a model fitted to full electron-phonon transport (PBEsol, on bands fitted to HSE06's) predicts that SiC (carborundum) in P4_2/mnm, tetragonal (carriers: electrons) has an optimized power factor S²σ for electron doping (directional mean, model calibrated on full matrix elements) of 71 μW/(cm K²).
a model fitted to full electron-phonon transport (PBEsol, on bands fitted to HSE06's) predicts that ZnIn2GeP4 in I-42m, tetragonal (carriers: electrons) has an optimized power factor S²σ for electron doping (directional mean, model calibrated on full matrix elements) of 23 μW/(cm K²).
a model fitted to full electron-phonon transport (PBEsol, on bands fitted to HSE06's, with spin-orbit coupling) gives WSe2 in R3m (carriers: electrons) an optimized power factor S²σ for electron doping (directional mean, model calibrated on full matrix elements) of 110 μW/(cm K²).
a model fitted to full electron-phonon transport (PBEsol, on bands fitted to HSE06's, with spin-orbit coupling) gives wurtzite beryllium telluride (carriers: electrons) (remark: not converged) an optimized power factor S²σ for electron doping (directional mean, model calibrated on full matrix elements) of 33 μW/(cm K²).
a model fitted to full electron-phonon transport (PBEsol, on bands fitted to HSE06's) predicts that CsSb3O8 in P-3m1, trigonal (carriers: electrons) has an optimized power factor S²σ for electron doping (directional mean, model calibrated on full matrix elements) of 1.9 μW/(cm K²).
a model fitted to full electron-phonon transport (PBEsol, on bands fitted to HSE06's) predicts that InGeSe in P-3m1, trigonal (carriers: electrons) has an optimized power factor S²σ for electron doping (directional mean, model calibrated on full matrix elements) of 20 μW/(cm K²).
a model fitted to full electron-phonon transport (PBEsol, on bands fitted to HSE06's, with spin-orbit coupling) gives CdAl3As3Se in R3m, rhombohedral (carriers: electrons) an optimized power factor S²σ for electron doping (directional mean, model calibrated on full matrix elements) of 10 μW/(cm K²).
a model fitted to full electron-phonon transport (PBEsol, on bands fitted to HSE06's, with spin-orbit coupling) predicts that PtS2 (platinum disulphide) in P-3m1, trigonal (carriers: electrons) (remark: not converged) has an optimized power factor S²σ for electron doping (directional mean, model calibrated on full matrix elements) of 72 μW/(cm K²).
a model fitted to full electron-phonon transport (PBEsol, on bands fitted to HSE06's, with spin-orbit coupling) predicts that CuAlTeSe in Cc, monoclinic (carriers: electrons) has an optimized power factor S²σ for electron doping (directional mean, model calibrated on full matrix elements) of 12 μW/(cm K²).
a model fitted to full electron-phonon transport (PBEsol, on bands fitted to HSE06's) predicts that LiHoS2 in R-3m, rhombohedral (carriers: electrons) has an optimized power factor S²σ for electron doping (directional mean, model calibrated on full matrix elements) of 12 μW/(cm K²).
a model fitted to full electron-phonon transport (PBEsol, on bands fitted to HSE06's) gives normal spinel magnesium gallium oxide (carriers: electrons) an optimized power factor S²σ for electron doping (directional mean, model calibrated on full matrix elements) of 6.1 μW/(cm K²).